Computed values

Crystal & Space group & Case & Functional & Remark & Result \\
\hline
Li$_{8}$Pt & I4/mmm, #139 & - & LDA & - & density of states within about 0.2 eV of the Fermi level 0.404 states/eV per atom \\
Ti$_{2}$Sb$_{2}$TeSe & Imm2, #44 & at 1 GPa & r2SCAN+rVV10 & - & density of states within about 0.2 eV of the Fermi level 0.193 states/eV per atom \\
hafnium oxide & P3$_{1}$21, #152 & - & GLLB-SC & doubtful & hole mass (harmonic mean over directions) 2.636 m_e \\
Al$_{2}$NiRu$_{2}$ & I4mm, #107 & - & HSE06 & - & density of states within about 0.2 eV of the Fermi level 0.499 states/eV per atom \\
VTa$_{7}$C$_{4}$ & Pm, #6 & - & HSEsol & - & computed band gap 0.00 eV \\
CuMnSi & Cm, #8 & - & r²SCAN & - & density of states within about 0.4 eV of the Fermi level 0.457 states/eV per atom; spin polarisation near the Fermi level -18.34 %; largest spin moment on one atom 3.151 μB \\
gamma-tellurium dioxide & - & +4.5% shear strain between [010] and [100] & TM & - & electron effective mass 0.72 electron masses \\
AlIn$_{2}$NAs$_{2}$ & Imm2, #44 & - & PBEsol & - & volume 21.0 Å³ per atom \\
Co$_{5}$Cr$_{2}$Mn & Cmmm, #65 & - & r²SCAN & - & volume 10.3 Å³ per atom \\
Ni$_{8}$Pt$_{2}$Pd & C2/m, #12 & - & PBEsol & - & density 12.43 g/cm³; mean distance to the nearest neighbour 2.489 Å; lattice constant a 12.93 Å; lattice constant b 3.634 Å; lattice constant c 5.709 Å; β of the conventional cell 105.7 ° \\
FePt2Ni & P4/mmm & +1.5% biaxial strain in the (001) plane, other dimensions held & rMS-RPBEl & - & magnetic moment 1.27 μB per atom \\
Rh2Co & Cm & spins 120° spiral & PBEsol & - & magnetic moment 0.00 μB per atom \\
Al$_{2}$CoIr$_{2}$ & I4/mmm, #139 & - & r²SCAN & - & density of states within about 0.2 eV of the Fermi level 0.615 states/eV per atom; spin polarisation near the Fermi level -42.51 %; largest spin moment on one atom 2.151 μB \\
Pt$_{4}$ZrHfTi$_{2}$La$_{2}$ & C222, #21 & - & r2SCAN+SOC & - & formation energy -0.96 eV per atom \\
Lu$_{2}$SbBi & R-3m, #166 & - & SOGGA & - & density of states within about 0.2 eV of the Fermi level 0.163 states/eV per atom; mean Fermi velocity 7.824 10⁵ m/s \\
V$_{2}$NbGe$_{2}$Si$_{4}$ & Fmm2, #42 & - & PBEsol & - & volume 13.8 Å³ per atom \\
NbTa$_{4}$C$_{4}$ & I4/m, #87 & - & PBEsol & - & density of states within about 0.2 eV of the Fermi level 0.342 states/eV per atom \\
Al$_{2}$TaTi$_{3}$N$_{2}$ & P-3m1, #164 & -1.5% uniaxial strain along [11-20], other dimensions held & PBEsol & - & density of states within about 0.4 eV of the Fermi level 0.379 states/eV per atom; energy relative to the unstrained cell 3.285 meV/atom; uniaxial stress, positive in tension -5.378 GPa \\
Ga$_{3}$Co$_{6}$Fe & P2$_{1}$/m, #11 & - & r²SCAN & - & magnetic moment 1.12 μB per atom \\
GaCdSc & P-6m2, #187 & - & OFR2 & - & density of states within about 0.2 eV of the Fermi level 0.634 states/eV per atom; mean Fermi velocity 4.786 10⁵ m/s \\
ScGaAl2N4 & C2/m & - & vdW-DF & - & computed smallest direct gap 2.229 eV \\
Ru$_{2}$MoTi & P4/mmm, #123 & +1.6% biaxial strain in the (100) plane, other dimensions held & PET-MAD-S 1.6 (machine-learned potential) & - & energy relative to the unstrained cell 10.77 meV/atom; mean in-plane stress, positive in tension 7.331 GPa \\
InNbO4 & P2/c & +1.5% uniaxial strain along [010], other dimensions held & GW (G0W0 from HSE06) & - & computed smallest direct gap 5.272 eV; median energy of the optical transitions 9.228 eV \\
Ca8BiSbTe4Br2 & C222 & - & CAM-B3LYP & - & computed band gap 3.74 eV \\